compound & space group & method & remark & ΔH_mix relative to SrBi2O6 (P-31m) and BaBi2O6 (P-31m) [meV/atom] \\
\hline
BaSrBi4O12 & C2/m & HSE & doubtful: it includes the strain energy of another functional's geometry & 5.988 \\